Computed values

Calculations on trigonal MgGeTeO6 [P312] (on the lattice of CdGeTeO6) with LDA yield a calculated direct gap Eg,dir of 2.621 eV.
Calculations on Ru5Pd2Si2Ge2 [P3m1] (on the lattice of Ru5Ni2Si2Ge2) with PBEsol yield an average distance from each atom to its closest neighbor of 2.443 Å and an average distance from the Pd site to the atoms in its nearest-neighbour shell of 2.691 Å.
With HSE06+D3, we obtain for In3GaTe2Se2 [R3m] (+2.4% biaxial strain in the (0001) plane) a calculated electronic band gap of 0.36 eV.
Calculations on tetragonal MoTa6 [I4/mmm] with PET-OMAD-S (machine-learned potential) yield a cell volume per atom of 17.3 Å³/atom.
With HSE06, we obtain for Ca3YPt4 [I4/mmm] (+1.5% uniaxial strain along [001]) an average DOS within approximately ±0.2 eV of the Fermi level of 0.267 states/eV per atom, an energy difference ΔE with respect to the unstrained lattice of 1.195 meV per atom and a tension-positive uniaxial stress of 1.284 GPa.
With PBEsol, we obtain for rhombohedral Ge7S5SeTe [R3m] (remark: doubtful: it relaxed to a cell whose proportions differ from the given one's by over 8%) a hole effective mass (harmonic mean over directions) of 0.404 mₑ.
Calculations on Ni2CuSe6 [C2/m] (-1% uniaxial strain along [010]) with PBEsol yield an average DOS within approximately ±0.2 eV of the Fermi level of 0.531 states/eV per atom, an energy difference ΔE with respect to the unstrained lattice of 0.591 meV per atom and a tension-positive uniaxial stress of -1.191 GPa.
With HSE06+D3(BJ), we obtain for C26H12Br4FeO2S12 [C2/c] (-1% biaxial strain in the (001) plane) a net magnetic moment μ of 0.07 Bohr magnetons per atom.
With HSE06, we obtain for tetragonal InCs2Br5 [P4/mmm] a calculated electronic band gap of 3.08 eV.
With PBEsol+SOC, we obtain for tetragonal FeScGe [I4/mmm] (spins ferromagnetic) a net magnetic moment μ of 0.07 Bohr magnetons per atom.
With HSE06, we obtain for cubic TaNiSr2O6 [Fm-3m] (spins ferromagnetic) a net magnetic moment μ of 0.10 Bohr magnetons per atom.
With PBEsol, we obtain for tetragonal MoZnO4 [I4_1/a] a hole effective mass (harmonic mean over directions) of 3.086 mₑ.
With r²SCAN+rVV10, we obtain for trigonal AlSc2CuO5 [P3m1] a median photon energy of the optical transitions of 7.282 eV.
Calculations on rhombohedral Zn5Hg2S5Se2 [R3m] with r2SCAN yield an effective mass of electrons of 0.13 mₑ.
With GFN1-xTB (tight binding), we obtain for orthorhombic Al2In2NAs3 [Pmm2] (remark: doubtful: it relaxed to a cell whose proportions differ from the given one's by over 8%) a cell volume per atom of 20.3 Å³/atom.
With HSE06@PBE, we obtain for orthorhombic ordered GaP0.2As0.8 [Imm2] (+1.5% biaxial strain in the (001) plane) a calculated electronic band gap of 1.23 eV. In the lab, unstrained GaP0.2As0.8 (alloy, F-43m) shows a band gap of 1.65 eV (300 K, direct, electroreflectance).